Calculated properties

Task: estimate the r²SCAN+rVV10 result for a surface Ru atom (bonded to 9 Ru, and to C of the adsorbate; 1.2 Å below the adsorbate-free surface's top heavy atom; one of 2 alike) beside intact adsorbed NiCp2 on Ru(0001) surface with a 1/4 ML p(2×2) oxygen adlayer in hcp hollow sites (coverage 0.99 per nm²) (remark: partly dissociated, with a bond stretched by over 18%).
Answer: shortest Ru-Ru bond distance 2.59 Å, d_max(Ru–Ru) 2.72 Å and r(Ru_surf–C_ads) 2.24 Å